Simulation summary

Q: What does one-shot HSE06 on r²SCAN+rVV10 orbitals and geometries give for a freestanding (101)-oriented tetragonal ZrO2 (P42/nmc) thin film with a thickness of 6 cation layers (indexed on a 3.6 × 3.6 × 5.2 Å cell, with 2 H2O taken up on each face, doped with 1 Ti for Zr per 45 Å² cell, dopants in the outermost cation layer) (remark: not checked against measurements)?
A: The dissolution energy of rutile TiO2 with displaced host cations forming monoclinic ZrO2 is -0.171 eV per Ti.